Computed values

HSE06 with spin–orbit coupling gives Mo$_3$Te$_2$S$_4$ (space group P3m1, #156) a relaxation-time-normalized electrical conductivity of the undoped crystal at room temperature of 31 ×10¹⁸ per Ω m s, a relaxation-time-normalized electrical conductivity of the undoped crystal at 600 K of 31 ×10¹⁸ per Ω m s and a relaxation-time-normalized electrical conductivity of the undoped crystal at 900 K of 33 ×10¹⁸ per Ω m s.